* wilkmanite (trinickel tetraselenide), sulfur incorporated on the selenium sublattice (SSe) (5-fold site), 12.5% S: GGA-PBEsol density of states N(E) averaged over approximately EF ± 0.4 eV 0.602 states/eV per atom
* hcp titanium, under +1.6% of biaxial strain in the (0001) plane: GGA-PBE density of states N(E) averaged over approximately EF ± 0.4 eV 1.225 states/eV per atom
* LaLuRh6B4 (space group P6/mmm, No. 191), neutral lutetium on the rhodium site (LuRh), 36-atom cell: GGA-PBE density of states N(E) averaged over approximately EF ± 0.4 eV 0.392 states/eV per atom
* V5B2Si (space group Fmmm), O substituting for B, 1 in 8: TPSS density of states N(E) averaged over approximately EF ± 0.4 eV 0.410 states/eV per atom
* ThRu2Ge2 (space group I4/mmm, No. 139), arsenic incorporated on the germanium sublattice (AsGe), 1 in 10: r²SCAN density of states N(E) averaged over approximately EF ± 0.4 eV 0.423 states/eV per atom
* Ga2NP (space group P3m1, No. 156): GGA-PBE density of states N(E) averaged over approximately EF ± 0.4 eV 0.076 states/eV per atom
* zinc silicon phosphide (space group P3m1, No. 156): GGA-PBE density of states N(E) averaged over approximately EF ± 0.4 eV 0.203 states/eV per atom
* Zr3Se4Te2 (space group P3m1, No. 156), neutral selenium vacancy defect (VSe) (site 3 of 4), 36-atom cell: LDA (remark: doubtful) density of states N(E) averaged over approximately EF ± 0.4 eV 0.324 states/eV per atom
* ordered Ge0.2Sn0.8 (space group C2/m, No. 12): GGA-PBE density of states N(E) averaged over approximately EF ± 0.4 eV 0.100 states/eV per atom
* GeSi7 (space group R3), neutral Si-on-Ge antisite, 32-atom cell: r²SCAN density of states N(E) averaged over approximately EF ± 0.4 eV 0.091 states/eV per atom
* ordered Ta0.5Nb0.5P (space group Cm, No. 8), germanium incorporated on the phosphorus sublattice (GeP) (site 1 of 6), 8.33% Ge: GGA-PBEsol density of states N(E) averaged over approximately EF ± 0.4 eV 0.268 states/eV per atom
* TiVSi4 (space group Pm, No. 6): GGA-PBEsol density of states N(E) averaged over approximately EF ± 0.4 eV 0.505 states/eV per atom
* FeIBr, sheet: LDA density of states N(E) averaged over approximately EF ± 0.4 eV 1.140 states/eV per atom, electron spin polarization in an energy window around EF -77.10 %, max. atomic spin moment ms 3.356 μB
* NbWS4, sheet: r²SCAN density of states N(E) averaged over approximately EF ± 0.4 eV 0.405 states/eV per atom
* LaNi2Pt3 (space group Cmmm, No. 65): GGA-PBE density of states N(E) averaged over approximately EF ± 0.4 eV 0.950 states/eV per atom, electron spin polarization in an energy window around EF -15.04 %, max. atomic spin moment ms 0.332 μB
* tetragonal WSi2 (space group I4/mmm), neutral O interstitial, under -2.4% of biaxial strain in the (001) plane, 27-atom cell: GGA-PBE density of states N(E) averaged over approximately EF ± 0.4 eV 0.206 states/eV per atom